Simulation summary

crystal	symmetry	method	shear modulus (Hill average) [GPa]	Young's modulus (Hill average) [GPa]	elastic constant C11 [GPa]	elastic constant C12 [GPa]	elastic constant C13 [GPa]	elastic constant C33 [GPa]
ilmenite-type ZnSiO3	R-3, rhombohedral	rigid-ion Morse (force field)	80.95	213.9	378.7	166.2	83.62	376.6